Simulation summary

At the r²SCAN level, YPTe [Pnma] shows a plasma energy ħω_p of 0.36 eV, an RMS Fermi velocity of 2.87 ×10⁵ m/s, a lowest free-carrier plasma energy of 0.30 eV and a ħω_p (max) of 0.40 eV.
At the r²SCAN+rVV10 level, the rubidium yttrium indium chloride Rb2YInCl6 [P21/c] shows an electric field gradient V_zz at Rb of -1.81 ×10²¹ V/m², a η_Q(Rb) of 0.67, a magnitude of the Rb quadrupole coupling constant of 5.84 MHz, a frequency of the uppermost Rb NQR line of 3.13 MHz, an electric field gradient V_zz at Y of -0.78 ×10²¹ V/m² and a η_Q(Y) of 0.97.